Computed values

According to r²SCAN, GeLi2Se4Th [P2/m] (with the lattice vectors of Li2ThSnSe4) has an avg. NN distance rNN of 2.906 Å and a ⟨d⟩ from the Ge site to its 6 NNs of 2.905 Å.
According to r²SCAN, F2Fe2OPb2S2 [I4/mmm] ((001) biaxial strain, ε∥ = -3%, ε⊥ = 0) has an avg. NN distance rNN of 2.320 Å, a shortest O–neighbor distance in the first coordination shell of 1.936 Å and a longest O bond length in the first coordination shell of 1.936 Å.
At the r²SCAN+rVV10 level, Au2CdF8 [C2/m] (with the lattice vectors of MgAu2F8) shows an avg. NN distance rNN of 1.944 Å and a ⟨d⟩ from the Cd site to its 6 NNs of 2.185 Å.
At the r²SCAN level, AgCd2CuLa2P4 [Cm] (with the lattice vectors of Mg2La2CuAgP4) shows an avg. NN distance rNN of 2.601 Å and a ⟨d⟩ from the Cd site to its 4 NNs of 2.605 Å.
According to r²SCAN, BaLaNi2P2 [P-3m1] (with the lattice vectors of BaLaNi2As2) has an avg. NN distance rNN of 2.689 Å and a ⟨d⟩ from the P site to its 3 NNs of 2.394 Å.
At the r²SCAN level, InP [Fm-3m] (on the lattice of ScP) shows an avg. NN distance rNN of 2.659 Å and a ⟨d⟩ from the In site to its 6 NNs of 2.659 Å.
At the r²SCAN level, FeNiPt [I4mm] ((110) biaxial strain, ε∥ = +2.4%, ε⊥ = 0) shows an avg. NN distance rNN of 2.574 Å, a shortest Fe–neighbor distance in the first coordination shell of 2.524 Å and a longest Fe bond length in the first coordination shell of 2.721 Å.
At the PBEsol level, BiOS2Sb [Ima2] (with the lattice vectors of YBiOS2) shows an avg. NN distance rNN of 2.414 Å and a ⟨d⟩ from the Sb site to its 2 NNs of 2.218 Å.